When the reaction Mo(CO)6 → Mo(CO)5* + CO at a full inhibitor layer of (dimethylamino)trimethylsilane (bound by SiMe3(NMe2) + H* → SiC3H9* + C2H7N; 2.7 per nm²), less one molecule per cell, on amorphous Al2O3 with 7.2 OH per nm² (1.11 nm² cell) is calculated with optB88-vdW//r²SCAN+rVV10 (remark: not checked against measurements; one patch of a glass that a learned potential made; the slab has a lower form), the transition-state energy relative to the separated reactants is 0.39 eV, the activation barrier relative to the adsorbed state is 1.24 eV, the ΔE_r for forming the adsorbed products from the non-interacting reactants is -0.49 eV and the reaction energy from the separated reactants to the separated products is -0.11 eV.

We ran one-shot HSE06 on r²SCAN+rVV10 orbitals and geometries on a free-standing (100) nanosheet of β-Ga2O3 (C2/m) containing 6 layers of cations (indexed on a 12.2 × 3.0 × 5.8 Å cell, 2×1 cell, with 4 H2O taken up on each face per 35 Å² cell) (remark: this method missed its lab check; some molecules are loosely bound and turn easily; sensitive to the arrangement of H; the k-mesh can miss a band edge) and found that its average bulk-referenced IP of the two surfaces is 7.56 eV.

We ran r2SCAN on interstitial K in OH-containing a-SiO2 at one OH group per six Si (Fermi level at mid-gap) (remark: not checked against measurements; the glass is a bond-switching model) and found that its q of the most stable charge state is 1 e.

When the reaction AcOH → OAc* + H* (by O-H scission, with the H going to the surface's N; AcOH = acetic acid) on bare TiN(100) surface (1.16 nm² cell) is calculated with rev-vdW-DF2//r²SCAN+rVV10 (remark: not checked against measurements), the ΔE_r for forming the adsorbed products from the non-interacting reactants is -1.57 eV.

When the reaction Si3H8* → SiH3SiH2* + SiH3* on Si-terminated C49-TiSi2(021) (axes a < c < b) is calculated with optB88-vdW//rev-vdW-DF2 (remark: the same calculation in rev-vdW-DF2 missed its lab check; further bonds break past the saddle), the saddle-point energy with respect to the gaseous reactant is -0.65 eV.

We ran optB88-vdW//rev-vdW-DF2 on dissociation of adsorbed SiF2I into SiFI* and F* on Si-terminated t-MoSi2(112) (tetragonal) (remark: not checked against measurements) and found that its surface reaction energy ΔE, each adsorbate in its own cell is -0.12 eV.

We ran r2SCAN on S diffusion along the Σ5 (310)[001] symmetric tilt grain boundary in fcc Ag (remark: this method missed its lab check) and found that its activation energy for diffusion along [001] (including any defect formation energy) is 0.41 eV.

We ran r²SCAN+rVV10 on Cl on Se's site in 2H-WSe2 in P63/mmc and found that its N_unpaired (q = +1) is 0.0 and its N_unpaired (q = 0) is 1.

When Ga–O bond cleavage by F⁻ in the gallium silicate cluster model Ga(OH)2(H2O)-OSi(OH)3 in aqueous solution (3 further explicit waters, etchant at 1 mol/L, a path on which the metal first binds the new group) is calculated with ωB97M-V/SMD//B3LYP-D4 (remark: this method missed its lab check; the change with temperature is unreliable; the metal has fewer neighbors than in many solids, so may react far more easily than its film; the metal may hold too few waters; ωB97M-V's barriers on metals are below measured ones; forms with a further bridge, which can be much lower, were left out), the effective activation Gibbs energy at 80 °C (maximum rise above the lowest preceding minimum, reactants included) is 56.9 kJ mol⁻¹ and the lg(k/s⁻¹) per bond from Eyring theory at 80 °C and c(etchant) = 1 mol/L is 4.4.

We ran r²SCAN+rVV10//rev-vdW-DF2 on CHCCHCCH_ads on molybdenum (321) (remark: the same calculation in rev-vdW-DF2 missed its lab check) and found that its reaction energy of formation from gaseous CH4 and gaseous H2 is 4.23 eV.

We ran ωB97M-V//ωB97X-D3(BJ) on gaseous AlCl3(NH3) (name: amminetrichloroaluminium) and found that its change in cation energy upon geometry optimization from the neutral structure is -0.67 eV and its E(anion//anion) − E(anion//neutral) is -0.12 eV.

When gaseous Ru(OAc)⁺ (triplet, cation of: (acetato)ruthenium) is calculated with B2GP-PLYP-D3(BJ)//ωB97X-D3(BJ), the ΔE_el(triplet → quintet) is 0.27 eV.